We ran rev-vdW-DF2 on the band of the N-N stretch of NH2 bonded to N and Ru (mixed with the wag of NH2 bonded to N and Ru; one mode per cell) at the reacting site after the step O-Ru(EtCp)* + N2H4 → O-Ru(NHNH2)* + EtCpH (earlier: Ru(EtCp)(dmpd) binds at O-H and loses dmpd as Hdmpd; dmpd = 2,4-dimethylpentadienyl) on OH-terminated α-cristobalite SiO2(101) with 4.9 single Si-OH groups per nm² (cell area 1.6 nm²) (remark: the product may have lower forms) and found that its average bond length for the stretching mode is 1.433 angstrom.